Computed values

At the HSE06 on r2SCAN geometries level, an O atom (bonded to 2 Ga and 1 Zn at 1.83 to 1.88 Å) in amorphous InGaZnO4 (cooled at 3 K/ps) (defect-free, quenched sample 8) (remark: such values missed their lab check; a learned potential made the glass) shows a C_Q (e²qQ/h) of ¹⁷O of 5.78 MHz.

At the r2SCAN level, an O atom (bonded to 2 In and 1 Ga; 2.87 Å from the defect) at an O vacancy holding two H (charge 0; as two H on metals; the missing O was bonded to 2 In and 1 Ga; nearest metals Ga at 1.9 Å, In at 2.1 Å, In at 2.2 Å, Ga at 3.6 Å and In at 3.7 Å) in amorphous ternary oxide containing indium and gallium in a mole ratio of 1 to 1 (remark: such values missed their lab check; a learned potential made the glass) shows a C_Q (e²qQ/h) of ¹⁷O of 5.18 MHz and a η (EFG) of 0.33.

At the HSE06 on r2SCAN geometries level, an O atom (bonded to 3 In at 2.06 to 2.09 Å) in amorphous ternary oxide containing indium and zinc in a mole ratio of 1 to 2 (defect-free, melt-quenched sample 2) (remark: such values missed their lab check; a learned potential made the glass) shows a C_Q (e²qQ/h) of ¹⁷O of 5.53 MHz.

At the LAK on r2SCAN geometries level, an O atom (bonded to 2 In and 1 Zn at 1.90 to 2.10 Å) in amorphous oxide with a metal composition of In:Ga:Zn = 4:2:3 (defect-free, melt-quenched sample 6) (remark: such values missed their lab check; a learned potential made the glass) shows a C_Q (e²qQ/h) of ¹⁷O of 5.62 MHz.

According to HSE06 on r2SCAN geometries, an O atom (bonded to 1 Ga and 3 Zn; to 1 Ga and 2 Zn without the defect; 3.96 Å from the defect) at an O vacancy (charge +2; the missing O was bonded to 1 In and 3 Zn; nearest metals Zn at 2.2 Å, In at 2.3 Å, Zn at 2.5 Å, Zn at 2.5 Å and Zn at 3.4 Å) in amorphous In-Ga-Zn oxide (In:Ga:Zn = 3:1:2) (remark: such values missed their lab check; a learned potential made the glass) has a C_Q (e²qQ/h) of ¹⁷O of 5.50 MHz.

At the LAK on r2SCAN geometries level, an O atom (bonded to 1 In, 1 Ga and 1 Zn at 1.86 to 2.24 Å) in amorphous In-Ga-Zn oxide (In:Ga:Zn = 1:2:1) (defect-free, quenched sample 3) (remark: such values missed their lab check; a learned potential made the glass) shows a C_Q (e²qQ/h) of ¹⁷O of 4.74 MHz.

At the LAK on r2SCAN geometries level, an O atom (bonded to 2 In and 1 Zn; to 2 In and 2 Zn without the defect; 3.86 Å from the defect) at interstitial H (charge -1; as a hydroxyl; nearest metals Zn at 2.5 Å, Zn at 2.6 Å, Zn at 2.7 Å, In at 2.8 Å and Zn at 3.0 Å) in amorphous ternary oxide containing indium and zinc in a mole ratio of 1 to 1 (remark: such values missed their lab check; a learned potential made the glass; it may ionize in a larger cell; metals trap two of the electrons, and in HSE06 such forms are almost never as stable as charge +1; includes a lasting rearrangement of the glass) shows a C_Q (e²qQ/h) of ¹⁷O of 3.59 MHz.

According to HSE06 on r2SCAN geometries, an O atom (bonded to 2 In and 1 Zn; 3.92 Å from the defect) at interstitial H (charge -1; as H on metal; nearest metals Zn at 1.6 Å, In at 2.0 Å, Zn at 2.8 Å, Zn at 3.5 Å and Zn at 3.6 Å) in amorphous oxide with a metal composition of In:Ga:Zn = 2:1:2 (remark: such values missed their lab check; a learned potential made the glass; usually not the lowest form at this charge) has a C_Q (e²qQ/h) of ¹⁷O of 5.66 MHz.

According to r2SCAN, an O atom (bonded to 3 In and 1 Ga; 2.91 Å from the defect) at interstitial H (charge -1; as a hydroxyl; nearest metals Ga at 2.4 Å, Ga at 2.7 Å, In at 2.7 Å, Ga at 2.8 Å and Ga at 3.1 Å) in amorphous In-Ga-Zn oxide (In:Ga:Zn = 2:1:1) (remark: such values missed their lab check; a learned potential made the glass; the structure isn't a minimum in HSE06; it may ionize in a larger cell; metals trap two of the electrons, and in HSE06 such forms are almost never as stable as charge +1) has a C_Q (e²qQ/h) of ¹⁷O of 2.52 MHz and a η (EFG) of 0.88.